DFT results

Q: What does r²SCAN+rVV10 give for polar orthorhombic (Pca21) ZrO2 with Si on 6.25% of the cation sites (ε = 0% (biaxial), (111) film, Zr30Si2O64 SQS supercell, uniform P reversal, oxygen moving across the cation planes via a Pbcm structure) (remark: this method missed its lab check; real films switch at far lower fields)?
A: The intrinsic coercive field from the path's steepest slope (forward) is 18.9 MV/cm and the intrinsic coercive field from the path's steepest slope (backward) is 20.0 MV/cm.

Q: What does DFT-LDA give for the polar Pca2₁ phase of ZrO2 with 3.12 cat.% Sr and compensating vacancies on 1.56% of O sites (Zr31SrO63 SQS (one configuration), (111) film strained biaxially by -1%, collective polarization reversal, o-t-o path) (remark: the same calculation in r2SCAN+rVV10 missed its lab check; real films switch at far lower fields)?
A: The intrinsic coercive field from the path's steepest slope (forward) is 7.9 MV/cm and the intrinsic coercive field from the path's steepest slope (backward) is 7.1 MV/cm.

Task: estimate the DFT (PBEsol) result for wurtzite AlN with Mg on 16.7% of the cation sites and Ta on 8.33% of the cation sites ((0001) film at -1% biaxial strain, one quasi-random Al36Mg8Ta4N48 cell, uniform polarization reversal through the layered hexagonal structure) (remark: the same calculation in r2SCAN+rVV10 missed its lab check; real films switch at far lower fields).
Answer: intrinsic coercive field from the path's steepest slope (forward) 31.9 MV/cm and intrinsic coercive field from the path's steepest slope (backward) 30.4 MV/cm

Task: estimate the r2SCAN meta-GGA result for polar orthorhombic (Pca21) HfO2 with Si on 6.25% of the cation sites ((111) film at 0% biaxial strain, one quasi-random Hf30Si2O64 cell, uniform polarization reversal through the tetragonal structure) (remark: the same calculation in r2SCAN+rVV10 missed its lab check; the tetragonal structure is distorted; real films switch at far lower fields).
Answer: intrinsic coercive field from the path's steepest slope (forward) 10.0 MV/cm and intrinsic coercive field from the path's steepest slope (backward) 7.3 MV/cm

Task: estimate the r2SCAN meta-GGA result for the polar Pca2₁ phase of HfO2 with 6.25 cat.% La and 6.25 cat.% Ta (zero stress, one Hf28La2Ta2O64 SQS supercell, coherent switching path through the t-phase) (remark: the same calculation in r2SCAN+rVV10 missed its lab check; real films switch at far lower fields).
Answer: intrinsic coercive field from the path's steepest slope (forward) 12.8 MV/cm and intrinsic coercive field from the path's steepest slope (backward) 13.9 MV/cm

Q: What does r2SCAN meta-GGA give for polar orthorhombic (Pca21) Hf0.5Zr0.5O2 with Ce on 6.25% of the cation sites ((001) thin film, in-plane biaxial strain 0%, one Hf15Zr15Ce2O64 quasirandom supercell, homogeneous ferroelectric switching along the polar/spacer layer-exchange path) (remark: the same calculation in r2SCAN+rVV10 missed its lab check; real films switch at far lower fields)?
A: The intrinsic coercive field from the path's steepest slope (forward) is 12.2 MV/cm and the intrinsic coercive field from the path's steepest slope (backward) is 11.4 MV/cm.

Task: estimate the r²SCAN+rVV10 result for wurtzite-type GaN with lithium substituted on 12.5% and niobium on 12.5% of the cation sites (zero stress, one Ga36Li6Nb6N48 SQS supercell, coherent switching path through the planar layered-hexagonal structure) (remark: this method missed its lab check; real films switch at far lower fields).
Answer: intrinsic coercive field from the path's steepest slope (forward) 20.9 MV/cm and intrinsic coercive field from the path's steepest slope (backward) 20.0 MV/cm

Task: estimate the r2SCAN meta-GGA result for the polar Pca2₁ phase of Hf0.5Zr0.5O2 with 6.25 cat.% Zn and compensating vacancies on 3.12% of O sites (zero stress, one Hf15Zr15Zn2O62 SQS supercell, coherent switching, oxygen moving across the cation planes, Pbcm pathway) (remark: the same calculation in r2SCAN+rVV10 missed its lab check; real films switch at far lower fields).
Answer: intrinsic coercive field from the path's steepest slope (forward) 21.1 MV/cm and intrinsic coercive field from the path's steepest slope (backward) 14.3 MV/cm

Task: estimate the DFT (PBEsol) result for Pca2₁ Hf0.5Zr0.5O2 with 3.12% Al on cation sites and 1.56% F on anion sites (zero stress, one Zr16Hf15AlO63F SQS supercell, coherent switching path through the t-phase) (remark: the same calculation in r2SCAN+rVV10 missed its lab check; real films switch at far lower fields).
Answer: intrinsic coercive field from the path's steepest slope (forward) 12.8 MV/cm and intrinsic coercive field from the path's steepest slope (backward) 15.5 MV/cm

Q: What does r²SCAN+rVV10 give for Lu-substituted wurtzite Al0.67Sc0.33N (12.5% cation-site substitution) (zero stress, one Al26Sc16Lu6N48 SQS supercell, coherent switching path through the planar layered-hexagonal structure) (remark: this method missed its lab check; real films switch at far lower fields)?
A: The intrinsic coercive field from the path's steepest slope (forward) is 10.3 MV/cm and the intrinsic coercive field from the path's steepest slope (backward) is 10.0 MV/cm.

Task: estimate the DFT (PBEsol) result for wurtzite AlN with Sc on 16.7% of the cation sites, with the dopants filling adjacent basal planes in turn (stress-free, Al40Sc8N48 cell, uniform polarization reversal through the layered hexagonal structure) (remark: the same calculation in r2SCAN+rVV10 missed its lab check; real films switch at far lower fields).
Answer: intrinsic coercive field from the path's steepest slope (forward) 20.3 MV/cm and intrinsic coercive field from the path's steepest slope (backward) 20.2 MV/cm

Task: estimate the r²SCAN+rVV10 result for the polar Pca2₁ phase of ZrO2 with 6.25 cat.% Ni and compensating vacancies on 3.12% of O sites (zero stress, one Zr30Ni2O62 SQS supercell, coherent switching, oxygen moving across the cation planes, Pbcm pathway) (remark: this method missed its lab check; real films switch at far lower fields).
Answer: intrinsic coercive field from the path's steepest slope (forward) 24.4 MV/cm and intrinsic coercive field from the path's steepest slope (backward) 10.7 MV/cm

Q: What does r2SCAN meta-GGA give for the polar Pca2₁ phase of Hf0.5Zr0.5O2 with 6.25 cat.% Gd and compensating vacancies on 1.56% of O sites (Hf15Zr15Gd2O63 SQS (one configuration), (111) film strained biaxially by +2%, collective polarization reversal, o-t-o path) (remark: the same calculation in r2SCAN+rVV10 missed its lab check; the tetragonal structure is distorted; real films switch at far lower fields)?
A: The intrinsic coercive field from the path's steepest slope (forward) is 12.5 MV/cm and the intrinsic coercive field from the path's steepest slope (backward) is 5.8 MV/cm.

Task: estimate the DFT (PBEsol) result for wurtzite Al0.75Sc0.25N with Gd on 4.17% of the cation sites (stress-free, one quasi-random Al34Sc12Gd2N48 cell, uniform polarization reversal through the layered hexagonal structure) (remark: the same calculation in r2SCAN+rVV10 missed its lab check; real films switch at far lower fields).
Answer: intrinsic coercive field from the path's steepest slope (forward) 14.4 MV/cm and intrinsic coercive field from the path's steepest slope (backward) 13.9 MV/cm

Task: estimate the DFT-LDA result for polar orthorhombic (Pca21) Hf0.5Zr0.5O2 with Sb on 6.25% of the cation sites and compensating vacancies on 1.56% of the O sites (stress-free, one quasi-random Hf15Zr15Sb2O63 cell, uniform polarization reversal through the tetragonal structure) (remark: the same calculation in r2SCAN+rVV10 missed its lab check; the tetragonal structure is distorted; real films switch at far lower fields).
Answer: intrinsic coercive field from the path's steepest slope (forward) 17.4 MV/cm and intrinsic coercive field from the path's steepest slope (backward) 6.5 MV/cm

Task: estimate the DFT (PBEsol) result for polar orthorhombic (Pca21) ZrO2 with Gd on 6.25% of the cation sites, Ge on 3.12% of the cation sites and compensating vacancies on 1.56% of the O sites (stress-free, one quasi-random Zr29Gd2GeO63 cell, uniform polarization reversal with the polar and spacer layers swapping roles) (remark: the same calculation in r2SCAN+rVV10 missed its lab check; real films switch at far lower fields).
Answer: intrinsic coercive field from the path's steepest slope (forward) 8.8 MV/cm and intrinsic coercive field from the path's steepest slope (backward) 6.1 MV/cm

Q: What does DFT-LDA give for the noncentrosymmetric orthorhombic Pca2₁ polymorph of HfO2 (biaxial strain +1% in the (001) film plane, domain-wall-free polarization switching through the t-phase) (remark: the same calculation in r2SCAN+rVV10 missed its lab check; real films switch at far lower fields)?
A: The intrinsic coercive field from the path's steepest slope (forward) is 18.3 MV/cm and the intrinsic coercive field from the path's steepest slope (backward) is 18.2 MV/cm.

Q: What does r2SCAN meta-GGA give for Sc-substituted wurtzite GaN (33.3% cation-site substitution) (zero stress, one Ga32Sc16N48 SQS supercell, coherent switching path through the planar layered-hexagonal structure) (remark: the same calculation in r2SCAN+rVV10 missed its lab check; real films switch at far lower fields)?
A: The intrinsic coercive field from the path's steepest slope (forward) is 20.3 MV/cm and the intrinsic coercive field from the path's steepest slope (backward) is 20.3 MV/cm.

Q: What does DFT-LDA give for Pca2₁ HfO2 with 3.12% Al on cation sites and 1.56% F on anion sites (stress-free boundary conditions, one quasirandom Hf31AlO63F simulation cell, whole-cell polarization switching that swaps polar and spacer layers) (remark: the same calculation in r2SCAN+rVV10 missed its lab check; real films switch at far lower fields)?
A: The intrinsic coercive field from the path's steepest slope (forward) is 20.3 MV/cm and the intrinsic coercive field from the path's steepest slope (backward) is 17.8 MV/cm.

Q: What does r²SCAN+rVV10 give for the polar Pca2₁ phase of HfO2 with 3.12 cat.% Lu and 3.12 cat.% Ta (zero stress, one Hf30LuTaO64 SQS supercell, coherent switching path through the t-phase) (remark: this method missed its lab check; real films switch at far lower fields)?
A: The intrinsic coercive field from the path's steepest slope (forward) is 18.5 MV/cm and the intrinsic coercive field from the path's steepest slope (backward) is 19.5 MV/cm.

Q: What does DFT (PBEsol) give for charge-compensated Al/Ce co-doped polar orthorhombic HfO2 (Pca2_1) with Al on 12.5% and Ce on 6.25% of cation sites and vacancies on 3.12% of O sites (stress-free boundary conditions, one quasirandom Hf26Al4Ce2O62 simulation cell, whole-cell polarization switching that swaps polar and spacer layers) (remark: the same calculation in r2SCAN+rVV10 missed its lab check; real films switch at far lower fields)?
A: The intrinsic coercive field from the path's steepest slope (forward) is 7.8 MV/cm and the intrinsic coercive field from the path's steepest slope (backward) is 4.0 MV/cm.

Task: estimate the r²SCAN+rVV10 result for La-substituted wurtzite GaN (16.7% cation-site substitution) ((0001) layer under equibiaxial strain of -1%, one Ga40La8N48 special quasi-random cell, domain-wall-free polarity inversion through the h-BN-like layered structure) (remark: this method missed its lab check; real films switch at far lower fields).
Answer: intrinsic coercive field from the path's steepest slope (forward) 45.8 MV/cm and intrinsic coercive field from the path's steepest slope (backward) 44.2 MV/cm

Q: What does r²SCAN+rVV10 give for wurtzite-type AlN with zinc substituted on 8.33% and vanadium on 4.17% of the cation sites (zero stress, one Al42Zn4V2N48 SQS supercell, coherent switching path through the planar layered-hexagonal structure) (remark: this method missed its lab check; real films switch at far lower fields)?
A: The intrinsic coercive field from the path's steepest slope (forward) is 29.0 MV/cm and the intrinsic coercive field from the path's steepest slope (backward) is 28.8 MV/cm.

Task: estimate the r²SCAN+rVV10 result for charge-compensated Gd/Si co-doped polar orthorhombic Hf0.5Zr0.5O2 (Pca2_1) with Gd on 6.25% and Si on 3.12% of cation sites and vacancies on 1.56% of O sites (zero stress, one Zr15Hf14Gd2SiO63 SQS supercell, coherent switching path through the t-phase) (remark: this method missed its lab check; real films switch at far lower fields).
Answer: intrinsic coercive field from the path's steepest slope (forward) 8.3 MV/cm and intrinsic coercive field from the path's steepest slope (backward) 5.1 MV/cm